Calculated properties

LDA predicts that a neutral Rh vacancy (site 2 of 2) in TaRu2RhAl2 in P4mm (48-atom cell, from the pure elements) (remark: doubtful: it includes the strain energy of another functional's geometry) has a formation energy of 3.0 eV.
HISS gives Ni1 Ru2 Y3 in P4/mmm, no. 123 an average volume per atom of 19 Å³ per atom.
HSE06 gives the (100) surface of SrAu2ZnGa in I-4m2 (6.4 Å film) (remark: doubtful) a DOS within ~0.2 eV of E_F of 0.376 states/eV per atom.
r2SCAN+SOC gives a (100) slab of Cu1 Pd2 Sc1 in I4/mmm, no. 139 (10.1 Å thick layer) a specific surface energy of 1.7 J/m².
LDA predicts that Mg substituting for Ag in La2RuAgC in P4/mmm (1 in 6) (remark: doubtful: it includes the strain energy of another functional's geometry) has an energy of substitution of 0.3 eV.
N12 predicts that F on the O site (F_O) (site 2 of 2) in a sheet of Cl2 Mo1 O2 (1 out of 8) has a CBM depth below vacuum of 5.8 eV.
HSE06+D3(BJ) gives Hf2 Se4 Te2 Ti1 in C2/m, no. 12 a DOS within ~0.2 eV of E_F of 0.124 states/eV per atom.
r2SCAN gives the (110) surface of La2Rh2Au in Cmmm (3.8 Å film) a specific surface energy of 1.1 J/m².
r2SCAN gives the (001) surface of TiVSi4 in C2/m (14.2 Å film) a workfunction of 4.4 eV.
TASK gives Pt substituting for Sc (site 1 of 2) in Sc2S3 in Fddd (1 in 16) a calculated electronic gap between occupied and empty levels of 0.530 eV.
PBEsol predicts that Na2CuF4 in P21/c has a largest atomic spin magnetic moment of 0.705 μB.
HSE06 predicts that a (10-10) slab of hcp Ba (11.3 Å thick layer) has a DOS within ~0.2 eV of E_F of 1.270 states/eV per atom.